Calculated properties

CF2Nd2 (P-3m1) | rev-vdW-DF2 (remark: 4f moments left out) | net magnetic moment: 0.00 μB per atom